First-principles data

Compound	Case	Functional	Remark	lg θeq for molecular adsorption at 250 °C, with no reactions considered
a-HfO2 with an OH site density of 6.7 sites/nm²	tris(methylcyclopentadienyl)yttrium adsorbed on a full inhibitor layer of (dimethylamino)trimethylsilane (bound by SiMe3(NMe2) + H* → SiC3H9* + C2H7N; 2.5 per nm²), 1.19 nm² periodic slab, gas held at 10 Pa	transition-state theory on optB88-vdW//r2SCAN+rVV10	not checked against measurements; one patch of a glass that a learned potential made; with estimated vibrations	-3.5
a-SiO2 with an OH site density of 4.1 sites/nm²	trimethylgallium adsorbed on a full inhibitor layer of (dimethylamino)trimethylsilane (bound by SiMe3(NMe2) + H* → SiC3H9* + C2H7N; 2.8 per nm²), less one molecule per cell,, 1.45 nm² periodic slab, gas held at 10 Pa	transition-state theory on HSE06-D3(BJ)//r2SCAN+rVV10	not checked against measurements; one patch of a glass that a learned potential made; the slab has a lower form; with estimated vibrations	-9.0
W(110) (clean surface)	tetrakis(tert-butoxo)hafnium adsorbed on a full inhibitor layer of butanethiol (bound by BuSH → C4H9S* + ½ H2; 6.1 per nm²), less one molecule per cell,, 1.48 nm² periodic slab, gas held at 10 Pa	transition-state theory on r2SCAN+rVV10	not checked against measurements; the reference layer relaxed to a lower form; with estimated vibrations	-8.9
clean TiN(100)	RuO4 adsorbed on a full inhibitor layer of butanoic acid (bound by nPrCOOH → C4H7O2* + ½ H2; 5.6 per nm²), 1.78 nm² periodic slab, gas held at 10 Pa	transition-state theory on rev-vdW-DF2//r2SCAN+rVV10	not checked against measurements; each molecule is taken to wait as the bound ion; its electronic state is in doubt; the adsorbed precursor is ionized, so this holds only at about one per cell; with estimated vibrations	-2.8